crystal & system & theory & remark & result \\
\hline
clean TiN(100) surface & reaction [C4H9S]* + TiBr4 → Br* + [C4H9S]TiBr3 at a full inhibitor layer of butanethiol (bound by BuSH → C4H9S* + ½ H2; 5.6 per nm²), 1.78 nm² supercell & optB88-vdW//r2SCAN+rVV10 & not checked against measurements; other bonds change too; the reference layer relaxed to a lower form & overall energy change of reaction from isolated reactants to isolated products 1.63 eV \\
amorphous HfO2 with 6.7 F per nm² & reaction F* + Hf(MeCp)2Me(OMe) → Me* + Hf(MeCp)2F(OMe) (Hf(MeCp)2Me(OMe) = methoxo(methyl)bis(methylcyclopentadienyl)hafnium), 1.19 nm² cell & HSE06-D3(BJ)//r2SCAN+rVV10 & not checked against measurements; one patch of a glass that a learned potential made; the slab has a lower form & reaction energy with the products still adsorbed, referenced to the separated reactants -1.35 eV; overall energy change of reaction from isolated reactants to isolated products 0.13 eV; byproduct desorption energy, E_des 1.48 eV \\
α-cristobalite SiO₂(101) surface with 4.9 Si-H groups per nm² & reaction Si-H* + RuCp2 → Si-Ru(C5H5)* + CpH (RuCp2 = bis(cyclopentadienyl)ruthenium), 1.63 nm² supercell & ωB97M-V//r2SCAN+rVV10 & not checked against measurements & reaction energy with the products still adsorbed, referenced to the separated reactants 1.98 eV; overall energy change of reaction from isolated reactants to isolated products 2.34 eV; byproduct desorption energy, E_des 0.36 eV \\